DFT results

Sc5N4 (R-3m) by LDA => density of states within about 0.4 eV of the Fermi energy 0.312 states/eV per atom
Ca4MgAg3 (P4/mmm), neutral antisite Ag on the Mg sublattice (Ag_Mg), 32-atom simulation cell by GGA-PBEsol => density of states within about 0.4 eV of the Fermi energy 0.712 states/eV per atom
Ti2PdSi2 (C2/m), neutral antisite Pd on the Ti sublattice (Pd_Ti) (site 1 of 2), 30-atom simulation cell by HSE => density of states within about 0.4 eV of the Fermi energy 0.397 states/eV per atom
Ni2Cu4Al9 (P-3m1), substitutional Ag on the Ni site (Ag_Ni), on 1 of 6 sublattice sites by OFR2 => density of states within about 0.4 eV of the Fermi energy 0.237 states/eV per atom
Ba2ScSnO6 (Fm-3m), In substituting for Sn, 1 in 4 by r2SCAN+SOC => density of states within about 0.4 eV of the Fermi energy 0.747 states/eV per atom
ScTiAg4 (P4/mmm) by GGA-PBEsol => density of states within about 0.4 eV of the Fermi energy 0.506 states/eV per atom, spin polarization near the Fermi level 12.00 %, maximum local spin moment 0.420 μ_B
ScNi4Au (F-43m), substitutional Zn on the Ni site (Zn_Ni), 3.12% Zn substitution by GGA-PBEsol => density of states within about 0.4 eV of the Fermi energy 1.080 states/eV per atom
Sc6InGa (P4/mmm), neutral Ga vacancy, 32-atom cell by r²SCAN (remark: doubtful: the average over energy may be far from the value at the Fermi level itself, and can even change the other way) => density of states within about 0.4 eV of the Fermi energy 1.417 states/eV per atom
Hg2CuTi-type Mn2CoGe, substitutional Mg on the Mn site (Mg_Mn) (next to 4 Ge and 4 Mn), 25% Mg substitution by LDA => density of states within about 0.4 eV of the Fermi energy 0.665 states/eV per atom, spin polarization near the Fermi level 36.77 %, total spin moment per cell 7.087 μ_B, maximum local spin moment 2.764 μ_B
delafossite PdCoO2 (R-3m) by rev-vdW-DF2 => density of states within about 0.4 eV of the Fermi energy 0.307 states/eV per atom
Ir2Rh3Co5 (P3m1), substitutional Fe on the Co site (Fe_Co) (site 3 of 5), 20% Fe substitution by AM05 => density of states within about 0.4 eV of the Fermi energy 1.307 states/eV per atom, spin polarization near the Fermi level -9.97 %, total spin moment per cell 9.343 μ_B, maximum local spin moment 2.503 μ_B
Mg2Ga9Al (P4/mmm), Si substituting for Ga (site 1 of 4), 1 in 18 by GGA-PBEsol => density of states within about 0.4 eV of the Fermi energy 0.397 states/eV per atom